DFT results

At the r²SCAN level, AuAlS₂ [R-3m] ((0001) biaxial strain, ε_∥ = +2%, ε_⊥ = 0) shows a mean distance to the nearest neighbour of 2.339 Å, a shortest distance from Al to its first shell of neighbours of 2.435 Å and a longest distance from Al to its first shell of neighbours of 2.435 Å.

At the r²SCAN level, Mg₅Y₃ [I4/mmm] (with the lattice vectors of Mg₅Sc₃) shows a mean distance to the nearest neighbour of 3.056 Å and a mean distance from the Y site to its first shell of neighbours of 3.276 Å.

At the HSE06 level, Pb₃CdS₂Se₂ [R3m] (shear strain of +1.2% between the [11-20] and [1-100] directions) shows a mean distance to the nearest neighbour of 2.919 Å, a shortest distance from Pb to its first shell of neighbours of 2.947 Å and a longest distance from Pb to its first shell of neighbours of 3.066 Å.

At the r²SCAN level, Zr3Ga [Pm-3n] (on the lattice of Ti3Ga) shows a mean distance to the nearest neighbour of 2.603 Å and a mean distance from the Zr site to its 14 nearest neighbours of 2.939 Å.

According to r²SCAN, Cu₄SnAs₁₀ [R3m] (with the lattice vectors of Cu₄SnP₁₀) has a mean distance to the nearest neighbour of 2.301 Å and a mean distance from the As site to its first shell of neighbours of 2.329 Å.

According to r²SCAN, ScGaAlN₃ [P3m1] ((0001) biaxial strain, ε_∥ = +1.5%, ε_⊥ = 0) has a mean distance to the nearest neighbour of 2.131 Å, a shortest distance from Al to its first shell of neighbours of 2.102 Å and a longest distance from Al to its first shell of neighbours of 2.107 Å.

At the HSE06 level, BaPb₂Te₃ [P-3m1] (with the lattice vectors of BaSn₂Te₃) shows a mean distance to the nearest neighbour of 3.276 Å and a mean distance from the Pb site to its 6 nearest neighbours of 3.248 Å.

At the r²SCAN level, ordered MoGe₀.₅Si₁.₅ [C2] (with the lattice vectors of Ti₂GeSi₃) shows a mean distance to the nearest neighbour of 2.551 Å and a mean distance from the Mo site to its 10 nearest neighbours of 2.698 Å.

According to r²SCAN, Al3InS6 [Cm] (+3% biaxial strain in the (001) plane, other dimensions held) has a mean distance to the nearest neighbour of 2.270 Å, a shortest distance from Al to its first shell of neighbours of 2.209 Å and a longest distance from Al to its first shell of neighbours of 2.351 Å.

At the r²SCAN level, Hf₂Ti₂C₃ [I4/mmm] (with the lattice vectors of Hf₂Mo₂C₃) shows a mean distance to the nearest neighbour of 2.132 Å and a mean distance from the Ti site to its 4 nearest neighbours of 2.205 Å.

According to r²SCAN, VRh2Cu [Ama2] (on the lattice of VRh2Pt) has a mean distance to the nearest neighbour of 2.623 Å and a mean distance from the Cu site to its 12 nearest neighbours of 2.685 Å.

At the r²SCAN level, CaBiAsO₆ [P312] ((11-20) biaxial strain, ε_∥ = +1%, ε_⊥ = 0) shows a mean distance to the nearest neighbour of 1.945 Å, a shortest distance from Ca to its first shell of neighbours of 2.416 Å and a longest distance from Ca to its first shell of neighbours of 2.434 Å.